Crystal, Space group, Case, Theory, Excess volume of the cell with one added I atom over the pristine cell [Å3], Change in total magnetic moment of the cell on adding one I atom [μB]
Hg₃CdTe₄, "P4̄3m, no. 215", Iᵢ defect, r2SCAN+rVV10, 44.8, 0.00